At the r²SCAN level, B substituting for Si at the (114)[1-10] symmetric tilt grain boundary in C11b MoSi2 (substituting on the most open Si site, one solute atom per 0.81 nm²) (remark: not checked against measurements; the solute relaxes over 1 Å off that site) shows an impurity segregation energy with respect to a substitutional lattice site in bulk MoSi2 (negative if bound) of -0.69 eV.